Calculated properties

PbZn3Se2Te2 in #160 / GGA-PBEsol / ΔEf -0.39 eV per atom
Ru3Rh in #194 / HSE (remark: doubtful: it includes the strain energy of another functional's geometry) / ΔEf 0.01 eV per atom
TaIrZn in #44 / LDA (remark: doubtful: it includes the strain energy of another functional's geometry) / ΔEf -0.37 eV per atom
K2AgIrH6 in P-3m1 / MACE-MPA-0 (machine-learned potential) / ΔEf -0.32 eV per atom
Pd2AgGa in #139 / HSE / ΔEf -0.53 eV per atom
RbHgScF6 in P312 / r²SCAN / ΔEf -3.09 eV per atom
ZrTiSnS6 in P3m1 / rVV10 / ΔEf -1.19 eV per atom
AlAsS4 in I-4 / r²SCAN / ΔEf -0.55 eV per atom